Computed values

Formula	Symmetry	Theory	Result
orthorhombic BaRhGa4	Pmma	DFT (r2SCAN)	number of electrons in occupied 4p states per Ga atom 2.2; Ga 4p-band center vs. EF (occupied states) -3.18 eV
tetragonal ScCoCuSi2	I-4m2	DFT (r2SCAN)	logarithmic volume derivative of the magnetic moment 1.16; K 139 GPa